First-principles data

reaction Ru(CH2CHCHCH)(PhEt)* → Ru(PhEt)* + CH2CHCHCH* on Ru(0001), PhEt: ethylbenzene / harmonic transition-state theory on RPBE//rev-vdW-DF2 / base-10 logarithm of the forward reaction rate constant in s⁻¹ at 200 °C 11.7 / base-10 logarithm of the forward reaction rate constant in s⁻¹ at 300 °C 11.9 / base-10 logarithm of the forward reaction rate constant in s⁻¹ at 400 °C 12.1 / log10 of the reverse rate constant in s⁻¹ at 300 °C, per site at unit coverages 7.3
the reaction Al(CH3)2* + MoF6* → Al(CH3)2F* + MoF5* on Mo(111) / harmonic transition-state theory on RPBE//rev-vdW-DF2 (remark: a lower minimum lies just before the saddle) / lg(k<sub>f</sub>/s⁻¹) at 200 °C, site-normalised, unit coverages 10.4 / lg(k<sub>f</sub>/s⁻¹) at 300 °C, site-normalised, unit coverages 10.2 / lg(k<sub>f</sub>/s⁻¹) at 400 °C, site-normalised, unit coverages 10.1